First-principles data

Calculations on UCoSb (space group #216) with BEEF-vdW (remark: doubtful; without LO-TO splitting) yield a highest zone-center phonon frequency of 162 cm⁻¹. With r2SCAN+rVV10, we obtain for MnC18N5H16O4 (space group P-1) (uniaxial strain ∥ [001]: +3%) (remark: without LO-TO splitting) a highest zone-center phonon frequency of 3192 cm⁻¹. Calculations on ordered InP$_{0.5}$As$_{0.25}$Sb$_{0.25}$ (space group #156) with GGA-PBEsol (remark: without LO-TO splitting) yield a highest zone-center phonon frequency of 309 cm⁻¹. Calculations on Mn$_4$C (space group #221) with HSE (remark: doubtful; without LO-TO splitting) yield a highest zone-center phonon frequency of 540 cm⁻¹. With GGA-PBEsol, we obtain for MgAuSb (space group #216) (remark: without LO-TO splitting) a highest zone-center phonon frequency of 198 cm⁻¹. Calculations on BaRh2S6 (space group P-31m) with PET-OMAD-S (machine-learned potential) (remark: without LO-TO splitting) yield a highest zone-center phonon frequency of 337 cm⁻¹. Calculations on Ru$_6$Al$_5$Si (space group #65) with PET-MAD-S 1.6 (machine-learned potential) (remark: without LO-TO splitting) yield a highest zone-center phonon frequency of 375 cm⁻¹. Calculations on beta′-AgZn with MACE-MPA-0 (machine-learned potential) (remark: without LO-TO splitting) yield a highest zone-center phonon frequency of 141 cm⁻¹.